DFT results

Calculations on an O atom (bonded to 1 In and 2 Ga; 3.60 Å from the defect) at interstitial H (charge -1; as H on metal; nearest metals Ga at 1.7 Å, In at 1.8 Å, Ga at 2.3 Å, In at 2.8 Å and Ga at 3.6 Å) in In-Ga-O in the amorphous phase (In:Ga at. ratio 1:5) with LAK on r2SCAN geometries (remark: such values missed their lab check; a learned potential made the glass; usually not the lowest form at this charge) yield a ¹⁷O C_Q of 4.40 MHz.
Calculations on Ag(100) slab, initially bare, with O surface coverage of 24.1 atoms per square nanometre (surface unit cell of 1.33 nm²) with r2SCAN+rVV10 (remark: a rebuilt layer, which a real surface needn't reach; the slab may be too thin) yield a mean Bader atomic charge q_B of added O bonded to 4 neighboring Ag, one or more of them over 0.6 Å higher than the O of -1.00 e and an average O-Ag bond length for added O bonded to 4 Ag (at least one of them more than 0.6 Å above the O) of 2.090 Å.
With PBEsol ΔSCF on HSE06 geometries, we obtain for an added Cl atom (bonded to 1 Ga at 2.48 Å, 1 In at 2.60 Å and 1 Zn at 2.62 Å; 1.8 Å into the amorphous InGaZnO4 from the interface) at an O vacancy with added 2 Cl (charge 0; 0.9 Å into the amorphous InGaZnO4 from the interface) in a stack of amorphous InGaZnO4 with an amorphous Al2O3 overlayer (remark: atoms' shifts narrowly missed their lab check; one small model of the interface; includes a wider rearrangement of the stack) a Cl 2p3/2 core level to amorphous InGaZnO4 VBM energy separation (calibrated to one measured peak) of 197.08 eV.
Calculations on Ta_4/CoSi2(111) (bare, Si-Co-Si-terminated) (most stable isomer lying flat on the surface) with r2SCAN+rVV10 yield a shortest intracluster Ta–Ta distance of 2.66 Å, a distance to the nearest surface Co atom of 2.24 Å, a Bader charge transfer from the cluster to the support (positive when the cluster loses electrons) of 2.89 e, a Hirshfeld net spin population N↑ − N↓ of the cluster of 0.5 μB and an adhesion energy relative to the free cluster frozen in its supported geometry (positive = bound) of 21.26 eV.
With RPBE//r2SCAN+rVV10, we obtain for the ligand transfer F* + Hhfac → hfac* + HF, which hands hfac to a top Ga atom (originally bonded to 3 N and 3 F) on GaN(0001), with three F for every four top Ga atoms (1.40 nm² cell) (remark: r2SCAN+rVV10 missed its lab check on barriers; a higher saddle may lie on the way; the polar slab has an unscreened field) a TS energy relative to separated reactants of 0.44 eV.
With HSE06 on r2SCAN geometries, we obtain for an ordered alloy formed by replacing 1 out of every 2 Al atoms with B in AlN (aluminum nitride) in P63mc (wurtzite-derived AlBN2 supercell, neutral, Cm, B in whole (0001) planes, under (10-10)[-12-10] shear, other stress components fully relaxed) (remark: the cell distorts with no load, and only one orientation of that was followed; B has broken a bond, so the cell is no longer wurtzite; on a coarse k-mesh that may miss the band edges) an E_LUMO − E_HOMO at the r²SCAN σ_max (0 in case of carrier doping by the impurity) of 3.18 eV.
Calculations on *CH3F → *CH3 + *F on the Si/Ti-terminated Ti5Si3(0001) facet with harmonic transition-state theory on optB88-vdW//rev-vdW-DF2 (remark: the same calculation in rev-vdW-DF2 missed its lab check on barriers; the program warned about an electronic state) yield a decadic logarithm of the forward rate coefficient in s⁻¹ at 200 °C of 9.4, a decadic logarithm of the forward rate coefficient in s⁻¹ at 300 °C of 10.1, a decadic logarithm of the forward rate coefficient in s⁻¹ at 400 °C of 10.6, a log10 k_b (s⁻¹ per site, unit coverages) at 300 °C of -22.6 and a log₁₀ of the surface reaction probability per collision from the gas phase at 300 °C of -0.3.
Calculations on the Va_{As} defect in cubic BAs in F-43m (spin magnetic moments of 0 and 1 μB in charge states +1 and 0, respectively) with r2SCAN (remark: the same atoms are lower as another defect; this method missed its lab check) yield a trap level E_t − E_v (0/+) of 0.50 eV and a trap depth E_c − E_t (0/+) of 0.88 eV.
With r2SCAN+rVV10//rev-vdW-DF2, we obtain for the decomposition of adsorbed SiClI3 to adsorbed SiI3 and adsorbed Cl on the silicon-terminated (10-11) face of hexagonal MoSi2 (remark: not checked against measurements; the surface itself rearranges; an adsorbate has partly split) a reaction energy at infinite separation of the adsorbed species of -1.58 eV.
Calculations on an O vacancy with added H near the interface of amorphous La2O3 on amorphous SiO2 (1.8 Å into the amorphous La2O3 from interface 1) with HISS (remark: one site in one model; the passivant doesn't stay bonded at the defect; includes a wider rearrangement of the stack; an unsure charge correction; the same calculation in HSE06 missed its lab check) yield a thermodynamic transition level ε(+3/+1) relative to the valence band maximum of amorphous La2O3 of 3.68 eV.
Calculations on the nearest metal to an H on metal at interstitial H (charge -1) in amorphous In-Ga oxide (In:Ga = 1:2) with HSE06 ΔSCF on r2SCAN geometries (remark: not checked against measurements; a learned potential made the glass; some sites include a lasting rearrangement of the glass; most sites probably have a lower form) yield a site-to-site variation (1σ) in the Ga 2p core-level shift across the 22 sites where the atom in question is Ga of 0.23 eV and a site-to-site variation (1σ) in the In 3d core-level shift across the 10 sites where the atom in question is In of 0.34 eV.
With LDA on r2SCAN+rVV10 geometries, we obtain for the short-circuited Mo(110)/Pca2_1-Hf0.5Zr0.5O2(001)/Mo(110) heterostructure (8 cation layers thick, ordered alloy, bcc Mo strained to match the film, abrupt single-domain model, polarization referenced to cubic fluorite, top interface with all outermost cations replaced by Sc and 1/2 O removed per outermost cation, polarization pointing away from that interface) (remark: not checked against measurements) an out-of-plane internal field E_int in the film (positive if parallel to the polarization) of -5.5 MV/cm.